compound & system & method & result \\
\hline
the reactant complex of the gas-phase protolysis MoF5 + (CH3)3CNH2 → Mo((CH3)3CNH)F4 + HF & doublet & ωB97X-D3(BJ) & r_Mo–F (bond cleaved in the reaction) 1.83 Å; Mayer bond order of the Mo–F bond broken in the reaction 0.94; r_H–N (bond cleaved in the reaction) 1.02 Å; Mayer bond order of the H–N bond broken in the reaction 0.95; r(Mo–N) for the bond made in the reaction 2.24 Å; MBO(Mo–N) for the bond formed during the reaction 0.49 \\
abstraction MoF$_6$(g) + GeH$_3$(g) → MoF$_5$(g) + GeH$_3$F(g) & - & ωB97X-D3(BJ) & distance between the Mo and F atoms of the reacting bond in the first reactant 1.82 Å; Mayer bond order of the reacting Mo-F bond in the first reactant 0.97; q(Mo) (Hirshfeld, reactant 1) 1.15 e \\
gas-phase formation of MoO$_2$ClF and TiCl$_3$F from MoO$_2$F$_2$ and TiCl$_4$ via ligand exchange & - & ωB97X-D3(BJ) & distance between the Mo and F atoms of the reacting bond in the first reactant 1.84 Å; Mayer bond order of the reacting Mo-F bond in the first reactant 0.82; q(Mo) (Hirshfeld, reactant 1) 1.10 e; length of the reacting Ti–Cl bond in the second reactant 2.16 Å; Ti–Cl Mayer bond order in the second reactant (reacting bond) 1.20; net atomic charge of Ti in the second reactant from Hirshfeld analysis 0.42 e \\
proton-transfer transition state of the gas-phase ligand exchange MoF$_5$ + CH$_3$CH(CH$_3$)OH → Mo(CH$_3$CH(CH$_3$)O)F$_4$ + HF & doublet path & ωB97X-D3(BJ) & r_Mo–F (breaking bond) 2.17 Å; Mayer bond order (MBO) of the Mo–F bond being broken 0.43; r_H–O (breaking bond) 1.26 Å; Mayer bond order (MBO) of the H–O bond being broken 0.38; forming Mo–O bond length 1.97 Å; BO_Mayer(Mo–O) of the forming bond 0.75 \\
proton-transfer transition state of the gas-phase ligand exchange MoF$_5$ + HN(CH$_3$)$_2$ → Mo(N(CH$_3$)$_2$)F$_4$ + HF & doublet path & ωB97X-D3(BJ) & r_Mo–F (breaking bond) 2.38 Å; Mayer bond order (MBO) of the Mo–F bond being broken 0.33; r_H–N (breaking bond) 1.53 Å; Mayer bond order (MBO) of the H–N bond being broken 0.17; forming Mo–N bond length 1.98 Å; BO_Mayer(Mo–N) of the forming bond 0.94 \\